Q: What does GGA-PBEsol give for Be3Hg2Se3Te2 (No. 8)?
A: The mean electron effective mass is 0.12 electron masses.

Task: estimate the LDA result for zirconium(IV) telluride (No. 166) (+1% biaxial (0001) strain at constant perpendicular cell length).
Answer: lowest optical phonon at the zone centre (negative if imaginary) 100.9 cm⁻¹

Task: estimate the HSE result for Li2BiSbSe4 (P2/m).
Answer: calculated smallest direct gap 1.306 eV

Task: estimate the PET-OMat-S (machine-learned potential) result for Zr2TaNbGe2 (No. 71) (biaxial ε_∥ = +3%, (001) plane).
Answer: energy relative to the unstrained cell 27.96 meV/atom and mean in-plane stress, positive in tension 7.433 GPa

Q: What does AM05 give for NbMo3CN3 (No. 156)?
A: The density of states within about 0.2 eV of the Fermi level is 0.326 states/eV per atom.

Q: What does r2SCAN+D3(BJ)-ATM give for CsNa2BiBr6 (R3)?
A: The hole mass (harmonic mean over directions) is 2.600 m_e.

Q: What does HSE give for Cr2Te3Se (No. 4)?
A: The volume is 24.3 Å³ per atom.

Q: What does GGA-PBEsol give for CsHF (No. 12)?
A: The static dielectric constant is 6.8.

Q: What does GGA-PBEsol give for trigonal barium silicide (No. 164)?
A: The lowest optical phonon at the zone centre (negative if imaginary) is 144.2 cm⁻¹.

Q: What does GGA-PBEsol give for K2YBiSe4 (P2/m)?
A: The shear modulus (Hill average) is 22.62 GPa, the Young's modulus (Hill average) is 56.47 GPa, the highest zone-centre vibration of the computed cell is 190.9 cm⁻¹, the Poisson's ratio (Hill average) is 0.248, the longitudinal speed of sound in a polycrystal is 3.691 km/s and the transverse speed of sound in a polycrystal is 2.136 km/s.

Task: estimate the DD-RSH-CAM result for CsNaSe (P-6m2).
Answer: calculated smallest direct gap 3.385 eV

Q: What does GGA-PBEsol give for K2BaSnI6 (No. 146) (under uniaxial strain of -0.8% in the [11-20] direction)?
A: The calculated smallest direct gap is 2.878 eV.

Task: estimate the optB86b-vdW result for ZnC4H4Se4 (No. 5).
Answer: calculated band gap 1.77 eV

Q: What does GGA-PBEsol give for CoSnCl5F (No. 1)?
A: The net magnetic moment is 0.38 μB per atom.

Task: estimate the SCAN result for LaRuIn5 (No. 123).
Answer: volume 23.9 Å³ per atom

Task: estimate the HSE result for In2ScAlAs4 (No. 160).
Answer: formation energy -0.58 eV per atom

Q: What does HSE give for Cr4N (No. 65) (at 7.5 GPa)?
A: The density of states within about 0.2 eV of the Fermi level is 0.741 states/eV per atom.

Q: What does r²SCAN give for Zr3Ga (No. 221) (in the Zr3Sn lattice)?
A: The electrons' mean free path at 300 K is 3.469 nm.

Task: estimate the r2SCAN+D4 result for silicon(IV) oxide (No. 182) (under +1.12% shear between [11-20] and [1-100]) (remark: doubtful: the cells may differ in a second way, such as a distortion that only some of them made, so their differences needn't come from the stated change).
Answer: mean electronic relative permittivity 2.104
When unstrained SiO2 (α-quartz, P3121) is measured, the electronic permittivity is 2.4.

Q: What does GGA-PBEsol give for CsLi2SbBr6 (No. 148)?
A: The mean electron effective mass is 0.71 electron masses.

Task: estimate the PET-OMat-S (machine-learned potential) result for PbGeSi3 (R3m).
Answer: formation energy 0.26 eV per atom

Q: What does HSE give for Ta7Mo (P4/mmm)?
A: The formation energy is -0.04 eV per atom.

Q: What does r²SCAN give for IrPt (No. 166)?
A: The density of states within about 0.2 eV of the Fermi level is 1.279 states/eV per atom, the mean Fermi velocity is 5.013 10⁵ m/s, the shear modulus (Hill average) is 136.1 GPa, the Young's modulus (Hill average) is 358.4 GPa, the elastic constant C11 is 493.4 GPa and the elastic constant C12 is 262.6 GPa.

Q: What does r²SCAN give for Nb2CN (No. 38)?
A: The density of states within about 0.4 eV of the Fermi level is 0.365 states/eV per atom.